DD-r2SCAN + one-dimensional multiphonon theory with HSE06 coupling run on diamond cubic Si (space group Fd-3m), B on Si's site next to interstitial C, net spin 0 μB at charge +1 and 1 μB at charge 0 (remark: one vibration describes it poorly; the carrier changes its orbital on the way; from an extrapolated curve; other routes probably dominate; such values missed their lab check badly, and real capture can be far faster) finished: electron capture cross section by direct multiphonon emission at 300 K for the defect in charge state +1 = 2.9e-19 cm²
HISS + one-dimensional multiphonon theory with HSE06 coupling run on baddeleyite-type HfO₂, Ca-for-Hf substitution adjacent to an O vacancy defect, O sublattice position coordinated by 3 Hf atoms, mean separation 2.08 Å, total spin magnetization 0 μB (charge state +2), 1 μB (charge state +1), metastable state of the +1 defect (remark: one charge is never the lowest (negative U); from an extrapolated curve; other routes probably dominate; such values missed their lab check badly, and real capture can be far faster) finished: electron capture cross section by direct multiphonon emission at 300 K for the defect in charge state +2 = 2.1e-15 cm²